Simulation summary

BaTeSeS (#25)
functional: HSE12s
remark: doubtful: the cell and its end members may not have kept one structure
energy of mixing ΔE_mix (reference states: BaTeSe2 and BaTeS2, both in space group P4mm): 13.86 meV atom⁻¹